First-principles data

Mg1 S6 Sr5 in C2/m, #12
functional: SevenNet-0 (machine-learned potential)
formation energy per atom: -1.97 eV per atom

Cu2 La1 O4 Y1 in P-3m1, #164
functional: AM05
formation energy per atom: -2.27 eV per atom

Hg2 Li1 Se2 Te2 Tl1 in C2, #5
functional: HSE06
formation energy per atom: -0.46 eV per atom

In3PAsSb in Cm
functional: rVV10
remark: doubtful: it includes the strain energy of another functional's geometry
formation energy per atom: -0.11 eV per atom

SnVGe2 in Pmc21
functional: r2SCAN
formation energy per atom: 0.33 eV per atom

Si2 Ti1 V1 in P2/m, #10
functional: PBEsol
formation energy per atom: -0.50 eV per atom

Ca2Au2CoNiP4 in C222
functional: PBEsol
remark: doubtful: the cell isn't fully relaxed
formation energy per atom: -0.57 eV per atom

BaAg2SiSe4 in I-42m
functional: r2SCAN+rVV10
formation energy per atom: -0.92 eV per atom

ordered Cs<sub>0.5</sub>Rb<sub>0.5</sub>CaBi in P4mm, #99
functional: r2SCAN
formation energy per atom: -0.90 eV per atom

Ge2 N4 Sn1 in R3m, #160
functional: LDA
remark: doubtful: it includes the strain energy of another functional's geometry
formation energy per atom: -0.30 eV per atom

K2 Nb1 O6 Ti1 in Fm-3m, #225
functional: PBEsol
formation energy per atom: -2.50 eV per atom

La2Cu2Zn in Immm
functional: BEEF-vdW
remark: doubtful: it includes the strain energy of another functional's geometry
formation energy per atom: -0.23 eV per atom